With r²SCAN, we obtain for Hf4MnFe3 in P4/mmm, tetragonal a N(EF) including spin-orbit coupling of 0.57 per eV per atom and a cohesive energy with SOC of 5.25 eV atom⁻¹.
With r²SCAN, we obtain for FeRhGe in P4/nmm a plasma frequency of 2.08 eV, an rms band velocity at the Fermi level of 2.91 ×10⁵ m/s, a ρ0λ product of 37.2 ×10⁻¹⁶ Ω m², a lowest Drude plasma frequency of 1.40 eV, a largest intraband plasma frequency of 2.34 eV and a resistivity–mean free path product along the best axis of 28.4 ×10⁻¹⁶ Ω m².
Calculations on Tl3PbCd2F9 in P-3m1, trigonal with r²SCAN yield an average partial charge on thallium by Bader partitioning of 0.88 e, an average partial charge on lead by Bader partitioning of 1.61 e, an average partial charge on cadmium by Bader partitioning of 1.48 e and an average partial charge on fluorine by Bader partitioning of -0.80 e.
Calculations on Ce3B2N4 in Immm with r²SCAN yield a magnetic moment per atom of 0.00 Bohr magnetons per atom.